First-principles data

1. antipolar Pbca HfO2 (100) slab in vacuum (6 cation layers), indexed on a 10.0 × 5.2 × 5.0 Å cell, 2×1 cell, bare: r2SCAN+rVV10 (remark: not checked against measurements) ⟨q_Bader⟩ of cations in cation layer 1 (surface layer = 1, average of both faces) 2.57 e, ⟨q_Bader⟩ of cations in cation layer 2 (surface layer = 1, average of both faces) 2.65 e, ⟨q_Bader⟩ of cations in cation layer 3 (surface layer = 1, average of both faces) 2.66 e
2. substrate-free Hf0.5Zr0.5O2 film 5 cation layers thick, cut parallel to the (111) plane of the monoclinic P21/c crystal, Hf and Zr in alternate planes, with 4 HF taken up on each face per 49 Å² cell: r2SCAN+rVV10 (remark: not checked against measurements; sensitive to the arrangement of H) ⟨q_Bader⟩ of cations in cation layer 1 (numbered from the higher-E_vac side) 2.70 e, ⟨q_Bader⟩ of cations in cation layer 2 (numbered from the higher-E_vac side) 2.66 e, ⟨q_Bader⟩ of cations in cation layer 3 (numbered from the higher-E_vac side) 2.67 e, ⟨q_Bader⟩ of cations in cation layer 4 (numbered from the higher-E_vac side) 2.66 e, ⟨q_Bader⟩ of cations in cation layer 5 (numbered from the higher-E_vac side) 2.71 e